According to r²SCAN, the (01-12) surface of LiTaWO6 in R3 has a surface energy of 1.09 J/m2.

At the r2SCAN+rVV10 level, the (01-12) O1 Y1 surface in R-3m shows a surface energy of 1.02 J/m2.

According to r²SCAN, the (110) B1 Ni14 Pd2 surface in I4/mmm has a surface energy of 2.14 J/m2.

According to r2SCAN+rVV10, the (0001) Li1 O3 Pa1 surface in R-3 has a surface energy of 0.25 J/m2.

According to r²SCAN, the (331) surface of AgAsO3 in Fd-3m has a surface energy of 0.80 J/m2.

According to r²SCAN, the (201) surface of Lu2Si2O7 in P43212 (remark: perhaps lowered by a distortion) has a surface energy of 1.47 J/m2.

At the r²SCAN level, the (100) C21 Sc17 Ta4 Ti4 surface in P-1 shows a surface energy of 1.98 J/m2.

At the r²SCAN level, the (311) Er1 Pt4 Sr1 surface in F-43m shows a surface energy of 1.34 J/m2.

At the r²SCAN level, the (101) La1 Mg1 O4 Y1 surface in I4mm shows a surface energy of 0.94 J/m2.

At the r²SCAN level, the (001) Mg1 Pd8 Sb2 surface in Immm shows a surface energy of 1.23 J/m2.

At the r²SCAN level, the (001) K1 Mg2 O24 Si8 V4 surface in C2/m shows a surface energy of 0.03 J/m2.

According to r²SCAN, the (101) Ni2 Zn3 Zr1 surface in Imm2 (no spin) has a surface energy of 1.60 J/m2.

At the r²SCAN level, the (211) Cd2 P5 surface in F-43m (remark: may be polar) shows a surface energy of 0.71 J/m2.

At the r²SCAN level, the (001) Be3 Si1 W2 surface in Cmcm shows a surface energy of 2.48 J/m2.

At the r²SCAN level, the (11-1) surface of Ag47S24I in P2/m (remark: perhaps lowered by a distortion) shows a surface energy of 0.36 J/m2.

At the r²SCAN level, the (0001) Ge1 Os3 Ti2 surface in P-3m1 (remark: may be polar) shows a surface energy of 2.83 J/m2.